Simulation summary

When orthorhombic Au<sub>2</sub>Cu<sub>2</sub>In<sub>3</sub>Sn (Pmm2) (biaxially strained by +1% in the (001) plane, cell otherwise fixed) is calculated with optB88-vdW, the average DOS within approximately ±0.2 eV of the Fermi level is 0.340 states/eV per atom.
When hexagonal LaCu<sub>2</sub> (P6/mmm) (at a pressure of 1.5 GPa) is calculated with GGA-PBEsol, the average DOS within approximately ±0.2 eV of the Fermi level is 0.593 states/eV per atom, the average v<sub>F</sub> is 5.491 10⁵ m/s, the free-carrier plasma energy averaged over all directions is 5.331 eV, the free-carrier plasma energy in the ab plane is 5.744 eV, the Drude plasma frequency for light polarized along c is 4.391 eV and the direction-averaged ρλ is 10.80 10⁻¹⁶ Ω m².
When WMoN2 (Pmma) (+3% uniaxial strain along [010], other dimensions held) is calculated with LDA, the average DOS within approximately ±0.2 eV of the Fermi level is 0.434 states/eV per atom.
When α-elemental iron is calculated with LDA, the average DOS within approximately ±0.2 eV of the Fermi level is 0.906 states/eV per atom, the average v<sub>F</sub> is 4.223 10⁵ m/s, the spin polarization near the Fermi level is 45.83 %, the G<sub>Hill</sub> is 107.8 GPa, the VRH Young's modulus is 281.7 GPa and the elastic constant C<sub>11</sub> is 347.2 GPa. In the lab, Fe (Im-3m) shows a shear modulus of 82 GPa (α bcc), a Young's modulus of 210 GPa (99% Fe) and a C11 of 237 GPa (bcc, 250 K).
We ran GGA-PBE on TiAu4 (I4/m) (remark: doubtful) and found that its average DOS within approximately ±0.2 eV of the Fermi level is 0.514 states/eV per atom.
We ran GGA-PBE on cubic HfCu<sub>5</sub> (F-43m) (at a pressure of 10 GPa) and found that its average DOS within approximately ±0.2 eV of the Fermi level is 0.543 states/eV per atom.
When orthorhombic TiTaN (Cmmm) (keeping the TiMoN lattice) is calculated with r²SCAN, the average DOS within approximately ±0.2 eV of the Fermi level is 0.491 states/eV per atom.
We ran GGA-PBE on β-tin Si (I41/amd) and found that its average DOS within approximately ±0.2 eV of the Fermi level is 0.357 states/eV per atom and its average v<sub>F</sub> is 12.54 10⁵ m/s.
We ran rev-vdW-DF2 on rhombohedral MnNiSe<sub>2</sub> (R3m) (keeping the MnNiTe<sub>2</sub> lattice) and found that its average DOS within approximately ±0.2 eV of the Fermi level is 0.559 states/eV per atom, its average v<sub>F</sub> is 3.003 10⁵ m/s, its spin polarization near the Fermi level is 56.63 % and its max. atomic spin moment m<sub>s</sub> is 3.310 Bohr magnetons.
When AlB2-type ZrB2 (P6/mmm) is calculated with LDA, the average DOS within approximately ±0.2 eV of the Fermi level is 0.102 states/eV per atom.
When ThPb (Pm-3m) is calculated with BLYP, the average DOS within approximately ±0.2 eV of the Fermi level is 1.942 states/eV per atom and the total energy with respect to the I41/amd structure is 74.05 meV atom⁻¹.
We ran RPBE on a 2D slab of germanium and found that its average DOS within approximately ±0.2 eV of the Fermi level is 0.219 states/eV per atom.
When monoclinic CoAu<sub>2</sub>Cu (C2/m) ((100) plane strained biaxially by +1%) is calculated with RPBE, the average DOS within approximately ±0.2 eV of the Fermi level is 0.964 states/eV per atom, the average v<sub>F</sub> is 2.696 10⁵ m/s, the spin polarization near the Fermi level is -71.51 %, the max. atomic spin moment m<sub>s</sub> is 1.871 Bohr magnetons, the E<sub>strained</sub> − E<sub>unstrained</sub> is 2.146 meV atom⁻¹ and the ⟨σ<sub>∥</sub>⟩ (tension positive) is 2.045 GPa.
When rhombohedral FeCoS<sub>2</sub> (R-3m) is calculated with WC, the average DOS within approximately ±0.2 eV of the Fermi level is 0.946 states/eV per atom, the average v<sub>F</sub> is 1.926 10⁵ m/s, the spin polarization near the Fermi level is -59.02 % and the max. atomic spin moment m<sub>s</sub> is 2.904 Bohr magnetons.
We ran LDA on TiAgCoAl (Pmmm) and found that its average DOS within approximately ±0.2 eV of the Fermi level is 0.891 states/eV per atom and its average v<sub>F</sub> is 3.092 10⁵ m/s.
We ran GGA-PBE on HfNiSi2 (Pmma) (at 12 GPa) and found that its average DOS within approximately ±0.2 eV of the Fermi level is 0.482 states/eV per atom.
When tetragonal FeCo<sub>2</sub>Pt<sub>3</sub>Ni<sub>2</sub> (P4mm) is calculated with GGA-PBEsol, the average DOS within approximately ±0.2 eV of the Fermi level is 1.252 states/eV per atom, the spin polarization near the Fermi level is -54.65 % and the max. atomic spin moment m<sub>s</sub> is 2.707 Bohr magnetons.
When hexagonal diiron silicide (P6<sub>3</sub>/mmc) is calculated with GGA-PBEsol, the average DOS within approximately ±0.2 eV of the Fermi level is 0.986 states/eV per atom, the spin polarization near the Fermi level is -38.25 % and the max. atomic spin moment m<sub>s</sub> is 2.027 Bohr magnetons.
We ran r²SCAN on monoclinic Pt<sub>3</sub>PdGeSi<sub>3</sub> (Pm) (at a pressure of 5 GPa) and found that its average DOS within approximately ±0.2 eV of the Fermi level is 0.235 states/eV per atom.
When monoclinic NbTi<sub>3</sub>Si<sub>3</sub>Ge (Pm) (under uniaxial strain of +1% in the [100] direction) is calculated with GGA-PBE, the average DOS within approximately ±0.2 eV of the Fermi level is 0.590 states/eV per atom.
We ran rev-vdW-DF2 on trigonal B<sub>2</sub>NP (P-3m1) and found that its average DOS within approximately ±0.2 eV of the Fermi level is 0.286 states/eV per atom and its average v<sub>F</sub> is 9.627 10⁵ m/s.
We ran GGA-PBEsol on rhombohedral Bi<sub>2</sub>MnFeO<sub>6</sub> (R3) ((0001) plane strained biaxially by -3%) and found that its average DOS within approximately ±0.2 eV of the Fermi level is 0.352 states/eV per atom, its spin polarization near the Fermi level is -98.94 %, its max. atomic spin moment m<sub>s</sub> is 3.449 Bohr magnetons and its ⟨σ<sub>∥</sub>⟩ (tension positive) is -8.450 GPa.
When delta-niobium mononitride is calculated with LDA (remark: doubtful), the average DOS within approximately ±0.2 eV of the Fermi level is 0.428 states/eV per atom.
When tetragonal YHfRu<sub>2</sub> (P4/mmm) ((001) plane strained biaxially by -3.6%) is calculated with GGA-PBE, the average DOS within approximately ±0.2 eV of the Fermi level is 0.429 states/eV per atom, the average v<sub>F</sub> is 6.508 10⁵ m/s, the E<sub>strained</sub> − E<sub>unstrained</sub> is 49.01 meV atom⁻¹ and the ⟨σ<sub>∥</sub>⟩ (tension positive) is -11.75 GPa.